Simulation summary

Calculations on the (201) face of Y2Cu2Sn in P4/mbm, tetragonal (slab: large) with RPBE yield an E_ads(H) from RPBE of -0.695 eV, a RPBE adsorption energy of CO of -1.07 eV and a RPBE adsorption energy of H relative to that of CO of 0.38 eV.